Calculated properties

Calculations on the gas-phase reaction WCl5 + HOSiH2OSiH2OH → W(OSiH2OSiH2OH)Cl4 + HCl (path: proton relay through the neighboring OH; second reactant: a molecular model of a pair of neighbouring silanols; surface modeled: silica) with ωB97X-D3(BJ) yield an activation entropy at 298 K and 1 bar relative to the separated reactants on the doublet surface of -219.3 J/(mol K) and a zero-point energy of the doublet transition state relative to the separated reactants of 5.0 kJ/mol.

With r2SCAN, we obtain for B at 7.9 atoms per nm² sandwiched by CsCl-type RuAl(110) on either side (stack order bottom → top, close-packed rows ∥) (remark: an idealized interface) a boron net Bader charge per unit area of -2.8 e/nm².

With LDA, we obtain for MgO in the rock-salt structure with Be occupying 1 of the 16 Mg sites in the cell ((111)-oriented film under +2% biaxial strain, space group Cm) (remark: not checked against measurements) an elastic strain energy relative to the stress-free state of 16.5 meV per formula unit and an average in-plane stress σ_avg (> 0 for tension) of 7.1 GPa.

With scalar-relativistic LDA, we obtain for an isolated Os⁰–Au⁰ atom pair (lowest state identified, spin-unrestricted SCF) (remark: unlike r2SCAN's) a difference between the numbers of majority- and minority-spin electrons at 0.7 Å of 1, a difference between the numbers of majority- and minority-spin electrons at 1.5 Å of 1, a difference between the numbers of majority- and minority-spin electrons at 2 Å of 3, a difference between the numbers of majority- and minority-spin electrons at 2.2 Å of 3 and a difference between the numbers of majority- and minority-spin electrons at 2.4 Å of 3.